Simulation summary

- Ga6Al4P8SbAs (Pm): mBEEF (remark: doubtful: it includes the strain energy of another functional's geometry) alloy formation enthalpy from the R3m parent compounds Ga3Al2P4As and Ga3Al2P4Sb 2.308 meV atom⁻¹